Calculated properties

Task: estimate the DFT (PBEsol) result for the neutral Ga vacancy in CrCo₂GaC [#123] (30-atom cell).
Answer: DOS near EF (about ±0.4 eV) 0.816 states/eV per atom, spin polarization near EF -11.02 %, total spin magnetic moment of the cell 18.79 Bohr magnetons and largest local magnetic moment (spin contribution) 1.515 Bohr magnetons

Task: estimate the r²SCAN+rVV10 result for ScSbS₃ [#11].
Answer: volume per atom 23.3 A^3/atom

Task: estimate the HSE06 hybrid DFT result for a (100) slab of Si₂CSn [#42] (16.5 Å film) (remark: doubtful: it includes the strain energy of another functional's geometry).
Answer: surface energy 1.04 J/m2

Q: What does HSE06 hybrid DFT give for a two-dimensional crystal of CoTeBr [#12] (2 layers)?
A: The theoretical band-gap energy is 1.66 eV.